formula, space group, functional, Debye temp. [K], lab value
Er3Al5O12 garnet, -, PBE0, 637, Debye temperature = 630 K
lanthanum oxysulphate, C2/c, HSE, 379, "Debye temperature = 360 K (powder, calorimetric, common value for Y, La and Eu compounds, +/-50 K, heat-pulse calorimetry)"